{"compound": "α-quartz silicon(IV) oxide", "system": "N_O–B_Si center, charge -1, spin 1/2, about C1 symmetry, nucleus: O with 2 Si at 1.60 to 1.63 Å, 2.73 Å from the atom with the most spin, the higher in isotropic coupling's size of 2 such", "method": "r2SCAN on HSE06 geometries", "remark": "in a test radical the isotropic part was over 25% off the all-electron value", "¹⁷O A_iso [MHz]": -6.46, "¹⁷O anisotropic HFCC A_aniso (A∥ = A_iso + 2A_aniso) [MHz]": -5.79}
{"compound": "gallium mononitride", "system": "Ta_i, minimum-energy geometry along the jump path", "method": "DFT (PBEsol)", "remark": "a rival form or path lies close; the supercell may bias an open shell's anisotropy; not checked against measurements", "minimum eigenvalue of the elastic dipole tensor P(q = +2), electron chemical potential at the VBM (positive for a defect that expands the host) [eV]": 21.2, "middle eigenvalue of the elastic dipole tensor, charge state +2, EF at the valence band maximum (positive for lattice expansion) [eV]": 28.3, "largest elastic dipole eigenvalue at charge +2, Fermi energy at the valence-band maximum (positive if the lattice expands) [eV]": 30.8}